First-principles data

At the HSE level, SnHfCd2O6 in R3 shows a volume per atom of 12.6 A^3/atom. According to HSE, CrNaCsCl6 in P312 (keeping the CsNaMoCl6 lattice) (remark: doubtful: the run may have ended in a false, metastable or unconverged electronic or spin state) has a calculated band gap of 0.00 eV. At the GGA-PBEsol level, MgLiRbO2 in C2/m shows a mean electronic dielectric constant ε∞ of 3.170 and a static refractive index n(0) averaged over directions of 1.781. According to GGA-PBEsol, Sn5GeSi4 in Imm2 has an E_form of 0.11 eV per atom. According to GGA-PBEsol, calcium indate in Fd-3m has a compression modulus of 131 GPa. At the r²SCAN level, Zn2Mg2Se3Te in Pm shows a CBM effective mass of 0.16 m₀. According to optB88-vdW, NbCo2B4 in Immm has an E_form of -0.50 eV per atom. According to LDA, InSiS3 in P-31m has an E_form of -0.69 eV per atom. At the SG4 level, InAgSeTe in R3m shows an electronic DOS in a window of about ±0.2 eV centered on the Fermi energy of 0.055 states/eV per atom. According to GGA-PBEsol, Sc2SeTe in R-3m has an elastic stiffness constant C13 of 59.43 GPa, an elastic stiffness constant C33 of 123.9 GPa, an elastic stiffness constant C44 of 60.53 GPa, a Voigt-Reuss-Hill Poisson ratio ν_VRH of 0.296, a speed of sound (longitudinal, polycrystalline) of 4.799 km/s and a polycrystalline shear wave velocity of 2.584 km/s. According to r²SCAN, ZnCu2Ti3 in P4/mmm (keeping the Sc3Cu2Zn lattice) has an electronic DOS in a window of about ±0.2 eV centered on the Fermi energy of 0.722 states/eV per atom, a spin polarisation near the Fermi level of 9.28 % and a maximum local spin moment of 0.830 Bohr magnetons. According to GGA-PBEsol, Ga4PN2Sb in P-4m2 has an electronic DOS in a window of about ±0.2 eV centered on the Fermi energy of 0.245 states/eV per atom. At the PET-OMat-S+D3(BJ) (machine-learned potential) level, BiPTe2I2 in Pm (remark: without LO-TO splitting) shows a highest phonon wavenumber at q = 0 (without LO–TO splitting) of 274 cm^-1. According to HSE06+D3(BJ), ZrPtSSe3 in Pm (remark: doubtful) has a CBM effective mass of 0.38 m₀. According to HSE, gamma titanium aluminide (under uniaxial strain of -3% in the [001] direction) has a volume per atom of 15.8 A^3/atom. At the HSE level, AlV3Nb2 in R-3m shows a compression modulus of 189 GPa.